First-principles data

SevenNet-l3i5 (machine-learned potential) run on GaVO4 (gallium vanadate) (#65) (remark: without LO-TO splitting) finished: highest optical phonon frequency at Γ = 748 cm⁻¹
PBE run on CdHgSnSe4 (I-4) (remark: without LO-TO splitting) finished: highest optical phonon frequency at Γ = 218 cm⁻¹
PBE run on HfMoN2 (P-6m2) (remark: without LO-TO splitting) finished: highest optical phonon frequency at Γ = 515 cm⁻¹
EAM (force field) run on Al10CuMo (#148) (remark: without LO-TO splitting) finished: highest optical phonon frequency at Γ = 292 cm⁻¹